Relaxed structures from a DFT study of interstitial H near the interface of orthorhombic Hf0.5Zr0.5O2(100) on amorphous Al2O3

They can include metastable forms and reference structures, such as a clean host or a free molecule. Learned potentials proposed many of the starting structures, and made any amorphous part.

A periodic cell (Al54HHf25O181Zr25, charge -1), relaxed in r2SCAN:
286
Lattice="11.3069 0 0 0.0483 11.343 0 0 0 24.4208" pbc="T T T"
O 6.244 1.528 0.113
O 7.153 3.917 0.051
O 4.467 10.786 0.061
O 1.427 3.447 0.179
O 4.737 4.424 0.197
O 8.721 6.146 0.202
O 7.399 8.804 0.176
O 4.257 8.044 0.272
O 9.998 10.154 0.349
O 8.963 2.171 0.449
O 11.178 6.498 0.514
O 1.725 11.018 0.533
Zr 6.439 10.979 0.914
Zr 1.921 1.63 1.125
Zr 8.885 4.265 1.147
Zr 4.265 6.272 1.103
Zr 11.091 8.385 1.191
Hf 1.103 5.106 1.419
Hf 3.256 9.623 1.385
Hf 9.868 0.644 1.535
Hf 5.576 2.974 1.456
Hf 7.577 7.236 1.493
O 3.8 1.813 1.801
O 1.563 8.511 2.006
O 8.17 10.981 1.995
O 10.672 4.026 2.052
O 5.972 6.255 2.302
O 9.474 7.927 2.413
O 5.14 10.175 2.447
O 0.407 1.158 2.493
O 2.815 5.633 2.547
O 7.325 3.404 2.57
O 6.062 1.21 2.728
O 1.649 3.398 2.792
O 8.39 5.668 2.799
O 3.84 8.005 2.823
O 10.614 10.261 2.814
O 0.392 6.34 3.139
O 7.145 8.542 3.138
O 2.648 10.922 3.072
O 9.397 1.77 3.215
O 4.894 3.976 3.178
Zr 4.344 0.596 3.688
Zr 8.837 9.664 3.702
Zr 11.169 2.897 3.772
Zr 2.122 7.409 3.803
Zr 6.622 5.119 3.873
Hf 7.561 1.824 4.074
Hf 3.094 4.076 4.103
Hf 9.901 6.363 4.073
Hf 5.347 8.635 4.072
Hf 0.832 10.902 4.065
O 3.197 2.004 4.616
O 0.951 8.864 4.624
O 7.74 11.106 4.641
O 10.012 4.332 4.667
O 5.469 6.597 4.733
O 0.167 1.272 5.125
O 2.434 5.805 5.146
O 9.236 8.09 5.095
O 4.701 10.366 5.112
O 6.95 3.516 5.197
O 5.816 1.284 5.387
O 1.327 3.54 5.413
O 8.108 5.823 5.393
O 3.568 8.103 5.42
O 10.373 10.371 5.409
O 8.858 2.013 5.837
O 4.365 4.267 5.843
O 11.15 6.562 5.824
O 6.636 8.838 5.826
O 2.108 11.067 5.822
Zr 1.972 1.774 6.395
Zr 8.766 4.072 6.418
Zr 4.247 6.35 6.418
Zr 11.022 8.63 6.39
Zr 6.523 10.887 6.388
Hf 9.999 0.606 6.714
Hf 5.514 2.855 6.746
Hf 0.985 5.133 6.726
Hf 7.78 7.415 6.714
Hf 3.278 9.681 6.736
O 3.801 1.695 7.302
O 10.602 3.969 7.306
O 6.103 6.246 7.273
O 1.55 8.566 7.292
O 8.337 10.809 7.313
O 0.472 1.097 7.739
O 2.749 5.64 7.731
O 7.279 3.394 7.782
O 9.542 7.942 7.767
O 5.062 10.185 7.806
O 6.165 1.136 8.047
O 8.474 5.656 8.001
O 3.916 7.941 8.022
O 10.672 10.191 8.021
O 1.631 3.372 8.06
O 9.418 1.749 8.492
O 4.912 3.963 8.499
O 0.392 6.27 8.464
O 7.182 8.497 8.469
O 2.697 10.792 8.502
Zr 4.403 0.569 9.049
Zr 6.639 5.15 9.024
Zr 2.135 7.374 9.017
Zr 11.125 2.853 9.057
Zr 8.864 9.706 9.078
Hf 0.838 10.812 9.294
Hf 7.62 1.846 9.421
Hf 3.11 4.001 9.368
Hf 9.899 6.384 9.355
Hf 5.399 8.568 9.409
O 5.381 6.526 9.841
O 3.205 1.957 9.942
O 0.94 8.801 9.914
O 10.077 4.355 10.004
O 7.722 11.163 9.973
O 0.203 1.177 10.32
O 2.45 5.718 10.257
O 7.014 3.572 10.378
O 9.311 8.104 10.422
O 4.752 10.319 10.519
O 8.072 5.879 10.558
O 10.313 10.43 10.627
O 5.745 1.339 10.718
O 1.317 3.467 10.732
O 3.53 8.053 10.678
O 6.792 8.883 11.021
O 8.898 2.013 11.175
O 4.366 4.223 11.234
O 11.13 6.599 11.193
O 2.122 10.902 11.195
Zr 1.897 1.542 11.541
Zr 11.072 8.75 11.65
Zr 8.636 4.16 11.668
Zr 4.111 6.266 11.653
Zr 6.53 10.857 11.706
Hf 0.812 5.043 11.9
Hf 7.891 7.414 11.97
Hf 3.406 9.534 12.12
Hf 10.028 0.612 12.172
Hf 5.355 2.732 12.213
O 5.917 6.828 12.356
O 10.459 4.111 12.672
O 2.353 5.935 12.742
O 8.458 10.681 12.704
O 3.438 1.975 12.773
O 1.516 8.534 12.794
O 0.406 1.634 12.947
O 7.108 3.391 12.988
O 8.331 5.709 13.12
O 9.681 8.082 13.128
O 11.127 10.356 13.109
O 6.114 0.917 13.211
O 5.211 9.795 13.198
O 3.824 7.706 13.449
O 7.391 8.264 13.833
O 9.442 1.962 13.918
O 1.37 3.889 13.902
Al 5.636 7.801 13.905
O 2.873 10.455 13.897
Al 10.983 2.971 13.964
O 4.414 3.817 14.144
Al 2.111 7.168 14.06
Al 8.678 9.511 14.078
Al 2.895 2.916 14.185
Al 1.206 9.925 14.193
Al 7.939 2.727 14.374
O 0.309 6.373 14.481
Al 10.176 7.357 14.742
Al 6.398 0.336 14.842
Al 7.69 5.728 14.767
O 5.938 6.08 14.81
Al 4.214 9.959 15.012
Al 4.469 5.186 15.214
O 1.582 8.441 15.292
O 7.771 10.55 15.253
O 8.127 4.132 15.437
Al 0.972 4.967 15.416
O 2.753 5.831 15.356
O 10.034 9.058 15.388
O 7.005 1.815 15.491
O 2.305 2.135 15.546
O 5.268 8.531 15.5
O 10.823 3.855 15.611
O 0.765 10.996 15.621
O 8.911 6.619 15.739
O 5.004 0.001 15.799
Al 1.61 0.937 16.504
O 3.231 9.956 16.525
Al 11.004 9.982 16.57
Al 9.391 3.955 16.699
O 4.425 4.903 16.968
Al 6.1 8.158 17.017
Al 2.201 8.666 16.957
Al 8.197 10.302 16.95
Al 7.325 1.989 17.188
O 1.165 5.254 17.238
O 9.068 2.308 17.333
O 7.841 8.631 17.328
O 6.636 6.463 17.433
O 9.796 10.895 17.417
Al 2.918 5.692 17.507
Al 4.318 11.032 17.488
O 7.259 0.288 17.717
O 0.418 1.405 17.748
Al 8.547 6.889 17.662
O 2.768 0.681 17.829
O 3.084 7.411 17.767
O 0.702 9.2 17.801
O 6.427 3.226 17.87
Al 5.929 4.861 17.909
O 5.337 9.451 17.927
O 8.996 5.09 17.992
O 10.315 7.184 18.239
Al 10.071 1.149 18.31
Al 0.207 5.894 18.598
O 5.04 0.326 19.003
Al 1.617 1.156 19.146
O 3.102 5.409 19.33
Al 11.309 8.376 19.288
Al 6.875 0.134 19.432
O 1.195 7.054 19.491
Al 4.982 9.263 19.617
O 1.681 2.922 19.72
O 5.84 4.944 19.668
O 7.953 6.816 19.731
O 10.22 2.197 19.797
O 10.846 4.804 19.8
Al 3.037 7.315 19.787
O 3.191 9.258 19.779
O 8.846 0.245 19.869
O 4.961 7.519 19.852
O 0.497 11.242 19.935
Al 9.027 5.169 19.967
O 9.769 8.922 20.129
O 6.839 1.644 20.331
O 4.448 2.868 20.338
O 8.104 3.733 20.299
Al 3.062 3.938 20.262
Al 6.258 6.477 20.331
O 6.442 10.04 20.334
Al 4.404 1.115 20.431
Al 0.103 3.275 20.425
O 2.725 0.615 20.465
Al 6.276 3.387 20.485
Al 8.617 2.026 20.613
Al 10.249 10.607 20.634
Al 2.042 10.295 20.712
O 0.764 9.017 20.931
Al 8.859 7.705 21.17
O 9.277 5.992 21.592
O 4.991 0.336 21.932
O 2.992 7.31 21.887
O 2.539 4.367 21.953
O 0.256 2.82 22.124
O 6.264 6.254 22.058
O 7.665 8.667 22.08
Al 6.282 10.313 22.083
O 6.281 3.469 22.292
O 2.765 10.194 22.335
O 8.777 2.07 22.373
O 0.459 6.379 22.434
Al 0.241 8.134 22.351
O 10.225 10.637 22.376
O 5.233 8.939 22.518
Al 2.142 5.98 22.676
O 9.826 8.017 22.846
Al 1.824 3.044 22.935
Al 3.547 8.654 23.03
Al 3.631 0.176 23.083
Al 6.461 7.774 23.138
Al 10.073 6.016 23.298
O 7.432 10.907 23.306
O 2.751 1.648 23.386
Al 7.353 2.426 23.431
Al 10.208 2.5 23.393
Al 6.106 4.928 23.387
Al 8.809 9.625 23.369
O 10.054 4.241 23.772
O 0.633 9 23.777
Al 0.194 10.744 23.786
O 11.145 1.154 24.211
H 2.527 9.097 24.212
O 2.457 5.922 24.397
O 6.181 6.514 24.365

A periodic cell (Al54HHf25O181Zr25, charge +1), relaxed in r2SCAN:
286
Lattice="11.3069 0 0 0.0483 11.343 0 0 0 24.4208" pbc="T T T"
O 6.235 1.543 0.116
O 5.935 7.307 0.127
O 3.479 8.237 0.106
O 4.554 10.747 0.079
O 1.43 3.477 0.154
O 4.72 4.539 0.161
O 8.611 6.09 0.163
O 8.046 8.861 0.287
O 8.976 2.107 0.421
O 10.32 10.204 0.383
O 11.104 6.49 0.507
O 1.927 11.023 0.536
Zr 4.162 6.461 1.04
Zr 6.454 11.113 1.044
Zr 1.943 1.733 1.144
Zr 8.857 4.223 1.141
Zr 11.132 8.358 1.242
Hf 1.089 5.116 1.417
Hf 5.575 3.049 1.463
Hf 7.581 7.202 1.518
Hf 3.311 9.764 1.493
Hf 9.975 0.654 1.56
O 3.831 1.831 1.791
O 8.254 10.985 1.944
O 10.66 4.033 2.037
O 5.973 6.021 2.126
O 1.571 8.622 2.067
O 0.489 1.151 2.519
O 7.342 3.395 2.522
O 2.847 5.67 2.505
O 9.521 7.92 2.474
O 5.14 10.243 2.494
O 6.098 1.222 2.706
O 3.924 8.014 2.708
O 1.66 3.433 2.763
O 8.386 5.681 2.79
O 10.611 10.299 2.873
O 0.419 6.393 3.102
O 7.122 8.541 3.082
O 9.439 1.796 3.205
O 4.899 3.898 3.216
O 2.695 10.925 3.165
Zr 8.859 9.666 3.73
Zr 4.375 0.666 3.764
Zr 11.183 2.917 3.793
Zr 2.152 7.446 3.792
Zr 6.602 5.129 3.866
Hf 7.608 1.839 4.083
Hf 3.098 4.104 4.115
Hf 9.908 6.386 4.081
Hf 5.368 8.673 4.109
Hf 0.846 10.909 4.123
O 3.182 2.038 4.623
O 5.457 6.621 4.646
O 0.968 8.862 4.649
O 7.735 11.117 4.611
O 10.025 4.346 4.65
O 0.167 1.296 5.141
O 2.44 5.841 5.121
O 9.231 8.108 5.109
O 4.714 10.407 5.139
O 6.971 3.531 5.164
O 5.829 1.312 5.374
O 1.339 3.57 5.403
O 8.118 5.841 5.377
O 3.59 8.142 5.372
O 10.387 10.377 5.435
O 8.862 2.017 5.827
O 4.382 4.303 5.826
O 11.147 6.571 5.812
O 6.646 8.851 5.803
O 2.107 11.092 5.854
Zr 1.963 1.804 6.43
Zr 8.767 4.093 6.42
Zr 4.247 6.375 6.413
Zr 11.03 8.637 6.421
Zr 6.526 10.912 6.411
Hf 10.003 0.618 6.74
Hf 0.98 5.153 6.736
Hf 7.793 7.422 6.726
Hf 5.513 2.881 6.753
Hf 3.281 9.702 6.76
O 6.102 6.251 7.234
O 3.806 1.717 7.298
O 10.604 3.979 7.298
O 1.564 8.578 7.294
O 8.339 10.817 7.307
O 2.756 5.664 7.707
O 0.476 1.11 7.752
O 7.279 3.412 7.759
O 9.548 7.948 7.776
O 5.073 10.202 7.81
O 6.165 1.154 8.041
O 8.472 5.671 7.993
O 3.924 7.956 8.003
O 10.67 10.203 8.036
O 1.63 3.393 8.062
O 9.415 1.764 8.49
O 4.91 3.975 8.49
O 0.394 6.283 8.459
O 7.178 8.504 8.457
O 2.705 10.801 8.512
Zr 6.641 5.16 9.024
Zr 2.144 7.38 9.024
Zr 4.408 0.58 9.069
Zr 11.125 2.864 9.072
Zr 8.861 9.71 9.097
Hf 0.841 10.814 9.314
Hf 7.621 1.848 9.432
Hf 3.118 3.997 9.384
Hf 9.902 6.386 9.37
Hf 5.402 8.575 9.42
O 5.382 6.532 9.827
O 3.194 1.957 9.947
O 0.938 8.801 9.915
O 10.073 4.358 10.007
O 7.71 11.166 9.972
O 2.458 5.722 10.247
O 0.194 1.185 10.321
O 7.022 3.582 10.358
O 9.307 8.106 10.423
O 4.746 10.327 10.524
O 8.071 5.882 10.557
O 10.308 10.433 10.635
O 5.742 1.349 10.733
O 1.312 3.473 10.742
O 3.533 8.056 10.674
O 6.792 8.888 11.015
O 8.885 2.008 11.179
O 4.366 4.219 11.23
O 11.127 6.595 11.193
O 2.108 10.904 11.204
Zr 1.875 1.544 11.557
Zr 8.618 4.155 11.677
Zr 4.101 6.264 11.656
Zr 11.065 8.749 11.656
Zr 6.518 10.86 11.723
Hf 0.79 5.036 11.922
Hf 7.88 7.412 11.973
Hf 3.397 9.531 12.129
Hf 10.006 0.606 12.189
Hf 5.327 2.73 12.243
O 5.906 6.83 12.351
O 10.441 4.1 12.68
O 8.441 10.675 12.707
O 3.418 1.97 12.783
O 2.35 5.913 12.751
O 1.508 8.526 12.794
O 0.381 1.628 12.959
O 7.089 3.384 12.998
O 8.316 5.701 13.12
O 9.668 8.077 13.124
O 11.113 10.347 13.117
O 6.099 0.915 13.239
O 5.204 9.785 13.198
O 3.81 7.696 13.45
O 7.379 8.256 13.838
O 9.406 1.952 13.934
O 1.345 3.875 13.929
Al 5.623 7.797 13.905
O 2.865 10.439 13.911
Al 10.95 2.959 13.979
O 4.395 3.817 14.139
Al 2.095 7.155 14.06
Al 8.659 9.506 14.083
Al 2.876 2.912 14.197
Al 1.194 9.913 14.195
Al 7.895 2.705 14.398
O 0.29 6.358 14.468
Al 10.158 7.346 14.731
Al 7.667 5.708 14.76
O 5.92 6.075 14.808
Al 6.369 0.326 14.871
Al 4.191 9.934 15.034
Al 4.451 5.183 15.213
O 1.553 8.422 15.293
O 7.756 10.549 15.258
Al 0.932 4.957 15.428
O 2.734 5.825 15.385
O 10.005 9.044 15.393
O 6.952 1.813 15.541
O 8.074 4.118 15.461
O 5.247 8.51 15.508
O 2.328 2.111 15.558
O 10.783 3.846 15.621
O 0.758 10.977 15.626
O 8.899 6.593 15.73
O 5.042 11.3 15.841
Al 1.632 0.904 16.5
O 3.199 9.928 16.546
Al 10.981 9.974 16.564
Al 9.354 3.933 16.71
Al 8.184 10.273 16.947
O 4.414 4.882 16.969
Al 6.081 8.121 17.022
Al 2.153 8.644 16.96
Al 7.291 1.942 17.242
O 1.12 5.258 17.248
O 9.034 2.282 17.342
O 7.82 8.6 17.322
O 6.628 6.427 17.438
O 9.777 10.887 17.419
Al 2.888 5.682 17.489
Al 4.308 10.964 17.522
Al 8.528 6.853 17.608
O 0.429 1.403 17.722
O 7.229 0.229 17.751
O 2.786 0.666 17.846
O 3.035 7.405 17.802
O 0.651 9.172 17.806
Al 5.915 4.827 17.905
O 6.402 3.165 18.008
O 8.959 5.067 18.008
O 5.292 9.359 17.966
Al 10.088 1.14 18.282
O 10.246 7.165 18.259
Al 0.154 5.879 18.614
O 5.014 0.144 19.1
Al 1.619 1.174 19.127
O 3.057 5.4 19.318
Al 11.219 8.359 19.286
Al 6.922 0.021 19.48
O 1.121 7.054 19.513
O 1.649 2.928 19.697
O 5.778 4.902 19.663
Al 4.959 9.267 19.673
O 10.201 2.182 19.77
O 7.865 6.749 19.833
Al 2.969 7.3 19.773
O 8.854 0.192 19.924
O 10.794 4.812 19.851
O 3.154 9.257 19.883
O 0.488 11.257 19.894
Al 8.974 5.17 20.017
O 4.913 7.503 19.95
Al 3.05 3.915 20.223
O 9.681 8.913 20.171
O 6.847 1.57 20.281
O 4.415 2.807 20.269
Al 6.26 3.283 20.321
O 8.079 3.706 20.327
Al 0.073 3.264 20.412
Al 6.177 6.402 20.367
O 6.49 9.944 20.406
O 2.693 0.63 20.491
Al 4.388 1.06 20.454
Al 8.612 1.983 20.6
Al 1.964 10.347 20.69
Al 10.286 10.584 20.657
O 0.68 9.063 20.927
Al 8.739 7.711 21.245
O 9.2 6.006 21.683
O 2.818 7.283 21.81
O 2.522 4.352 21.928
O 4.963 0.273 21.962
O 0.26 2.789 22.11
O 5.849 5.996 22.143
Al 6.23 10.219 22.139
O 6.224 3.215 22.198
O 7.325 8.312 22.155
Al 0.184 8.133 22.341
O 8.81 2.01 22.36
O 0.35 6.37 22.449
O 4.917 8.967 22.416
O 10.401 10.768 22.415
O 2.525 10.325 22.457
Al 2.037 5.938 22.646
O 9.767 8.25 22.77
Al 3.192 8.693 22.849
Al 1.827 3.026 22.913
Al 5.924 7.596 22.861
Al 3.649 0.191 23.16
Al 5.9 4.578 23.237
Al 10.023 5.921 23.321
O 7.492 10.789 23.271
O 2.814 1.694 23.423
Al 7.389 2.343 23.404
Al 10.244 2.441 23.386
Al 9.11 9.87 23.463
O 0.873 8.903 23.745
O 10.043 4.179 23.781
Al 0.497 10.742 23.774
H 7.676 8.443 23.902
O 11.287 1.177 24.257
O 7.116 3.894 24.369
O 2.414 5.886 24.362

A periodic cell (Al54HHf25O181Zr25, net moment 1 μB), relaxed in r2SCAN:
286
Lattice="11.3069 0 0 0.0483 11.343 0 0 0 24.4208" pbc="T T T"
O 7.051 3.904 0.014
O 6.171 1.569 0.098
O 8.555 6.068 0.133
O 3.43 8.215 0.093
O 4.413 10.784 0.108
O 1.37 3.44 0.185
O 4.642 4.484 0.19
O 5.83 7.223 0.222
H 7.185 9.26 0.269
O 8.891 2.13 0.441
O 10.098 10.149 0.354
O 11.047 6.474 0.495
O 1.787 10.992 0.525
Zr 4.104 6.43 1.036
Zr 8.803 4.227 1.147
Zr 6.236 11.159 1.13
Zr 1.871 1.68 1.165
Zr 11.062 8.342 1.239
Hf 1.024 5.094 1.419
Hf 5.521 3.046 1.483
Hf 7.493 7.166 1.5
Hf 3.2 9.734 1.473
Hf 9.832 0.626 1.561
O 3.763 1.815 1.806
O 8.143 10.955 1.971
O 10.6 4.03 2.06
O 1.505 8.601 2.08
O 5.928 5.947 2.154
O 9.396 7.936 2.401
O 0.376 1.143 2.517
O 2.759 5.647 2.526
O 7.292 3.381 2.567
O 4.966 10.249 2.564
O 3.852 7.981 2.712
O 6.004 1.242 2.811
O 1.591 3.408 2.786
O 8.332 5.675 2.787
O 10.54 10.267 2.853
O 0.332 6.412 3.091
O 7.023 8.523 3.063
O 2.576 10.959 3.143
O 9.359 1.769 3.226
O 4.831 3.886 3.251
Zr 8.754 9.66 3.683
Zr 4.277 0.651 3.805
Zr 11.113 2.897 3.795
Zr 2.087 7.429 3.793
Zr 6.547 5.107 3.886
Hf 7.537 1.833 4.119
Hf 3.031 4.099 4.123
Hf 9.84 6.374 4.078
Hf 5.281 8.664 4.113
Hf 0.757 10.905 4.118
O 7.67 11.102 4.639
O 3.107 2.041 4.651
O 9.959 4.34 4.66
O 5.393 6.609 4.657
O 0.912 8.858 4.651
O 2.378 5.834 5.139
O 9.176 8.1 5.085
O 0.109 1.289 5.156
O 6.91 3.52 5.209
O 4.645 10.395 5.175
O 5.767 1.295 5.43
O 1.27 3.565 5.419
O 8.063 5.832 5.385
O 3.526 8.132 5.378
O 10.331 10.373 5.442
O 11.09 6.56 5.814
O 6.587 8.836 5.801
O 8.814 2.013 5.856
O 4.32 4.293 5.853
O 2.055 11.087 5.854
Zr 1.914 1.8 6.44
Zr 8.724 4.087 6.434
Zr 4.204 6.365 6.419
Zr 10.981 8.632 6.41
Zr 6.482 10.897 6.427
Hf 9.959 0.609 6.749
Hf 0.935 5.151 6.741
Hf 7.747 7.42 6.721
Hf 5.467 2.877 6.778
Hf 3.229 9.701 6.766
O 6.062 6.244 7.244
O 3.757 1.714 7.317
O 10.56 3.977 7.312
O 1.516 8.569 7.297
O 8.297 10.811 7.325
O 2.716 5.655 7.723
O 0.433 1.102 7.768
O 7.246 3.405 7.794
O 9.506 7.943 7.771
O 5.032 10.192 7.83
O 8.435 5.671 7.999
O 3.888 7.951 8.008
O 10.633 10.195 8.045
O 6.125 1.151 8.073
O 1.589 3.389 8.072
O 9.382 1.756 8.508
O 4.879 3.978 8.512
O 0.361 6.284 8.465
O 7.146 8.504 8.455
O 2.667 10.798 8.518
Zr 6.614 5.156 9.037
Zr 2.114 7.379 9.028
Zr 4.375 0.573 9.082
Zr 11.088 2.857 9.083
Zr 8.827 9.705 9.106
Hf 0.804 10.816 9.32
Hf 3.079 4.003 9.387
Hf 9.872 6.385 9.37
Hf 5.374 8.581 9.424
Hf 7.59 1.851 9.452
O 5.358 6.535 9.832
O 0.926 8.804 9.924
O 3.177 1.966 9.95
O 10.039 4.359 10.002
O 7.703 11.172 9.987
O 0.177 1.185 10.341
O 2.429 5.726 10.262
O 6.979 3.582 10.398
O 9.3 8.105 10.43
O 4.736 10.326 10.533
O 8.049 5.885 10.561
O 10.299 10.427 10.642
O 1.294 3.474 10.746
O 3.519 8.06 10.679
O 5.724 1.337 10.752
O 6.789 8.89 11.009
O 8.875 2.016 11.187
O 4.346 4.228 11.243
O 11.116 6.593 11.198
O 2.106 10.911 11.206
Zr 1.879 1.547 11.563
Zr 8.619 4.168 11.688
Zr 4.108 6.274 11.656
Zr 11.066 8.748 11.669
Zr 6.519 10.861 11.744
Hf 0.81 5.051 11.924
Hf 7.888 7.422 11.982
Hf 3.399 9.542 12.133
Hf 10.006 0.606 12.188
Hf 5.353 2.752 12.233
O 5.916 6.832 12.351
O 10.454 4.103 12.672
O 8.456 10.663 12.707
O 3.444 1.96 12.773
O 2.367 5.935 12.752
O 1.517 8.531 12.803
O 0.39 1.615 12.965
O 7.102 3.41 13.008
O 8.331 5.716 13.121
O 9.69 8.073 13.146
O 11.123 10.351 13.121
O 5.205 9.824 13.195
O 6.173 0.941 13.257
O 3.835 7.715 13.458
O 7.388 8.28 13.829
O 9.415 1.95 13.925
O 1.39 3.868 13.881
Al 5.648 7.769 13.922
O 2.878 10.447 13.915
Al 10.972 2.955 13.955
O 4.443 3.795 14.145
Al 2.131 7.158 14.072
Al 8.693 9.507 14.095
Al 2.915 2.907 14.185
Al 1.21 9.915 14.202
Al 7.904 2.705 14.394
O 0.337 6.348 14.482
Al 7.713 5.718 14.782
O 5.958 6.067 14.796
Al 10.209 7.349 14.76
Al 6.422 0.355 14.896
Al 4.24 9.946 15.014
Al 4.519 5.15 15.238
O 1.595 8.42 15.3
O 7.811 10.574 15.27
O 8.143 4.118 15.435
Al 1.006 4.931 15.409
O 2.799 5.799 15.37
O 10.066 9.055 15.397
O 5.303 8.522 15.507
O 6.958 1.858 15.572
O 2.351 2.143 15.564
O 10.861 3.812 15.586
O 0.795 10.988 15.63
O 8.937 6.609 15.733
O 5.075 11.318 15.825
Al 1.659 0.926 16.5
O 3.269 9.917 16.535
Al 11.042 9.967 16.583
Al 9.437 3.908 16.654
O 4.492 4.881 16.996
Al 6.159 8.137 17.015
Al 2.235 8.631 16.956
Al 8.237 10.298 16.967
O 1.206 5.199 17.226
Al 7.312 2.007 17.273
O 9.075 2.285 17.316
O 7.887 8.624 17.334
O 6.688 6.438 17.397
O 9.84 10.892 17.432
Al 2.953 5.655 17.488
Al 4.352 10.983 17.51
O 7.293 0.277 17.747
O 0.47 1.419 17.733
Al 8.6 6.839 17.686
O 2.803 0.644 17.835
O 3.116 7.379 17.778
O 0.758 9.195 17.807
O 9.13 5.025 17.946
Al 5.956 4.918 18.024
O 5.377 9.4 17.959
O 6.459 3.24 18.081
O 10.394 7.165 18.163
Al 10.124 1.16 18.252
Al 0.224 5.842 18.567
O 5.067 0.278 19.02
Al 1.657 1.126 19.142
Al 0.045 8.331 19.248
O 3.145 5.363 19.311
Al 6.914 0.058 19.459
O 1.221 7 19.481
O 8.13 6.661 19.578
Al 5.028 9.188 19.645
O 1.699 2.873 19.741
O 10.244 2.108 19.791
O 10.894 4.756 19.802
O 5.966 5.024 19.796
Al 3.076 7.245 19.773
O 8.843 0.157 19.941
Al 9.071 5.073 19.918
O 5 7.458 19.919
O 3.241 9.218 19.857
O 0.554 11.206 19.901
O 9.8 8.903 20.048
O 6.848 1.571 20.332
O 4.468 2.859 20.277
O 8.17 3.636 20.291
Al 3.071 3.907 20.252
Al 4.431 1.108 20.424
Al 0.109 3.213 20.416
Al 6.332 3.336 20.352
O 6.427 10.022 20.421
O 2.755 0.58 20.491
Al 8.635 1.925 20.627
Al 6.375 6.559 20.586
Al 10.315 10.569 20.604
Al 2.047 10.275 20.702
O 0.778 8.991 20.92
Al 8.912 7.599 21.019
O 9.283 5.903 21.592
O 7.292 7.877 21.565
O 2.95 7.237 21.802
O 2.514 4.341 21.947
O 4.923 0.373 21.994
O 0.233 2.787 22.131
Al 6.17 10.403 22.12
O 6.265 3.264 22.217
O 5.892 6.051 22.332
Al 0.205 8.146 22.343
O 8.792 2 22.387
O 2.689 10.16 22.42
O 10.409 10.701 22.366
O 0.387 6.388 22.45
Al 2.072 5.953 22.642
O 9.738 8.189 22.605
O 5.229 8.959 22.583
Al 3.509 8.611 22.804
Al 1.789 3.036 22.939
Al 3.569 0.178 23.136
Al 6.416 7.662 23.063
O 7.559 10.763 23.093
Al 5.856 4.594 23.282
Al 10.009 5.901 23.277
Al 9.039 9.758 23.325
O 2.7 1.647 23.425
Al 7.367 2.363 23.436
Al 10.205 2.444 23.4
O 10.02 4.175 23.8
O 0.71 8.926 23.807
Al 0.313 10.727 23.819
O 7.822 8.564 24.235
O 11.158 1.143 24.276
O 2.364 5.854 24.374
